(11-20) PtPd2Ni4 surface in R3m, film 6.6 angstroms in thickness
functional: r²SCAN+rVV10
D(E) averaged from about 0.2 eV below to about 0.2 eV above E_F: 0.810 states/eV per atom
spin polarization near the Fermi level: -58.30 %
largest single-site spin moment (m_max): 1.181 μ_B

TaPd3 in Pmmn, (100) surface, 4.5 Å film
functional: DFT-HSE06
remark: doubtful: it includes the strain energy of another functional's geometry
surface energy σ: 1.82 J/m^2

Ag2PbMnCl6 in R-3, (10-10) surface, 7.7 Å film
functional: r²SCAN+rVV10
net magnetic moment μ: 0.50 μ_B/atom

SrMg5In6 in Cmmm
functional: vdW-DF3-opt2
D(E) averaged from about 0.4 eV below to about 0.4 eV above E_F: 0.416 states/eV per atom

(001) TaW5Mo6 surface in Immm, film 6.7 angstroms in thickness
functional: SevenNet-l3i5 (machine-learned potential)
surface energy σ: 2.82 J/m^2

Ti2C in P-3m1, V_C^× defect, 27-site supercell, μ_Ti at the Ti-rich limit
functional: DFT-PBEsol
ΔE_f: 0.61 eV

Ti2NbVO8 in Imm2
functional: DFT-r2SCAN
largest single-site spin moment (m_max): 1.551 μ_B
D(E) averaged from about 0.4 eV below to about 0.4 eV above E_F: 0.252 states/eV per atom
spin polarization near the Fermi level: 95.00 %

(100) BaCoSi surface in P4/nmm, film 7.8 angstroms in thickness
functional: DFT-r2SCAN
mean NN distance: 2.518 Å
z_max − z_min of the slab's atomic positions: 6.527 Å
minimum distance between any two atoms: 2.186 Å

Co2PdNi6 in C2/m
functional: DFT-r2SCAN
D(E) averaged from about 0.2 eV below to about 0.2 eV above E_F: 1.024 states/eV per atom
spin polarization near the Fermi level: -75.26 %
largest single-site spin moment (m_max): 1.965 μ_B

Nb4W2C5 in C2, P_C defect (site 4 of 5), 1/15 substitution
functional: r²SCAN+rVV10+SOC
remark: doubtful: it includes the strain energy of another functional's geometry
substitution energy E_sub: 1.69 eV

CrMn2C in Cmcm
functional: MACE-MPA-0 (machine-learned potential)
Voigt–Reuss–Hill shear modulus: 97.97 GPa
E_Hill: 254.6 GPa
Voigt-Reuss-Hill Poisson ratio ν_VRH: 0.299
polycrystalline longitudinal sound velocity: 6.595 km/s
shear sound speed (polycrystalline): 3.530 km/s
Θ_D (elastic): 560.5 K

Sc4PdNi3 in R-3m
functional: DFT (LDA)
remark: doubtful: it includes the strain energy of another functional's geometry
E_form: -0.59 eV per atom

(11-20) HfTaB4 surface in P6/mmm, film 7.8 angstroms in thickness
functional: DFT-HSE06
D(E) averaged from about 0.2 eV below to about 0.2 eV above E_F: 0.164 states/eV per atom

InGa3AlP5 in Imm2
functional: DFT-PBEsol
electron effective mass m*: 0.27 m₀

(110) Pb4SnS5 surface in I4/m, film 6.6 angstroms in thickness
functional: HISS
computed E_g (direct): 1.619 eV

YRh2As2 in P4/nmm
functional: r²SCAN+SOC
remark: doubtful: it includes the strain energy of another functional's geometry
E_form: -0.97 eV per atom

CoPt2Ni4, (100) film, thickness t ≈ 8 Å (ordered-cell indices)
functional: DFT-r2SCAN
workfunction: 4.89 eV

Hf2Nb3C2N3 in C2/m, (100) surface, 9.2 Å film
functional: DFT-HSE06
D(E) averaged from about 0.2 eV below to about 0.2 eV above E_F: 0.378 states/eV per atom

Mg4ScZn5 in P4/mmm, (101) surface, 12.8 Å film
functional: DFT-r2SCAN
remark: doubtful
D(E) averaged from about 0.2 eV below to about 0.2 eV above E_F: 0.455 states/eV per atom

Ca4Mg in P-421c, (001) surface, 15.4 Å film
functional: MVS
remark: doubtful
D(E) averaged from about 0.2 eV below to about 0.2 eV above E_F: 0.863 states/eV per atom

Mn3TeO8 in C2/m, N_O defect (site 1 of 3), with 12.5% nitrogen
functional: DFT-HSE06
remark: not the ground state
total magnetization of the cell: 10 μ_B
largest single-site spin moment (m_max): 3.440 μ_B

Sc2SnN in P6_3/mmc, Sn_i^× defect, 32-atom supercell, elemental reference states
functional: DFT-PBEsol
ΔE_f: 6.38 eV

TiSe3 in P2_1/m
functional: DFT (LDA)
D(E) averaged from about 0.4 eV below to about 0.4 eV above E_F: 0.226 states/eV per atom

(0001) Cr3N2 surface in R-3c, film 4.7 angstroms in thickness
functional: DFT (LDA)
D(E) averaged from about 0.2 eV below to about 0.2 eV above E_F: 0.783 states/eV per atom

TlAlI4 in P2_1/c, Se_I defect (site 1 of 4), 1/16 substitution
functional: DFT (LDA)
total magnetization of the cell: 1 μ_B
largest single-site spin moment (m_max): 0.583 μ_B

(10-10) Zn3SeTe2 surface in P6_3mc, film 10.9 angstroms in thickness
functional: DFT-HSE06
IP: 5.71 eV

(110) NbW2Mo4 surface in Fmmm, film 6.4 angstroms in thickness
functional: DFT-PBEsol
surface energy σ: 3.52 J/m^2

Mg2HgZnS4 in I-42m
functional: HISS+SOC
computed energy gap: 3.24 eV

(11-20) NbPtCu surface in P-6m2, film 6.5 angstroms in thickness
functional: DFT-PBEsol
D(E) averaged from about 0.2 eV below to about 0.2 eV above E_F: 0.859 states/eV per atom

(001) SrH4N2 surface in I4_1/amd, film 5.5 angstroms in thickness
functional: DFT-HSE06
z_max − z_min of the slab's atomic positions: 3.737 Å
minimum distance between any two atoms: 1.021 Å

Y2NbIr3 in P6_3/mmc, Sc_Y defect, 1/12 substitution
functional: DFT-PBEsol
cell length a: 5.538 Å
lattice parameter c: 8.229 Å
mean distance between the dopant and its 16 nearest neighbours: 3.160 Å
ΔV_atom/V_atom: -0.548 %

RuCo6 in R-3
functional: DFT-HSE06
net magnetic moment μ: 1.85 μ_B/atom